{"compound": "Mg₂TaPd₃Sb₃", "space_group": "Cc", "method": "r²SCAN", "electron effective mass at 7° from the normal to the ab plane [m_e]": 0.54, "effective mass mn* for electrons 7° away from the a axis [m_e]": 0.76, "electron effective mass along b [m_e]": 0.80}